MnCu4ZnInGa (space group P4/mmm) (superlattice, 1/1 stacking) was studied in HISS, where its calculated Eg equals 0.00 eV.
Ag2ScAlO4 (space group P2/m) (superlattice, 3/3 stacking) was studied in HISS, where its calculated Eg equals 3.82 eV.
Within AM05, RhGe (space group Pnma) is found to have a calculated Eg of 0.00 eV. In the lab, RhGe (Pnma) shows a band gap of 0 eV (B31 (MnP type), a metal, no gap).
Within LDA, LiTlCl4 (space group C2/m) is found to have a calculated Eg of 1.58 eV.
Within PBEsol, Mn3Fe3Ge2 (space group Pmmn) (superlattice, 2/2 stacking) (remark: doubtful) is found to have a calculated Eg of 0.00 eV.
Within OFR2, Ta2Pd5Ir5 (space group P2/m) (superlattice, 1/1 stacking) is found to have a calculated Eg of 0.00 eV.
MgLaGa4 (space group F-43m) was studied in HSE06, where its calculated Eg equals 0.00 eV.
AlCo2 (space group Fd-3m) was studied in HSE06, where its calculated Eg equals 0.00 eV.
NbVMoAl (space group Ama2) was studied in r²SCAN, where its calculated Eg equals 0.00 eV.
Within PBEsol+DMFT, VSe2 (space group R3m) is found to have a calculated Eg of 0.00 eV.
Na4SiGeO6 (space group Cm) (superlattice, 2/2 stacking) was studied in r2SCAN+rVV10, where its calculated Eg equals 3.99 eV.
TaNbS4 (space group P-6m2) (superlattice, 3/3 stacking) was studied in rVV10, where its calculated Eg equals 0.00 eV.
PdPtSi (space group P4/nmm) (superlattice, 1/1 stacking) was studied in PBEsol+DMFT, where its calculated Eg equals 0.00 eV.
Within HSE06, La2AgPb (space group Fm-3m) is found to have a calculated Eg of 0.00 eV.
Within LDA, SnGeO4 (space group Cmmm) (superlattice, 1/1 stacking) is found to have a calculated Eg of 1.09 eV.
Within HISS, Hf2ZrN (space group Cmmm) is found to have a calculated Eg of 0.00 eV.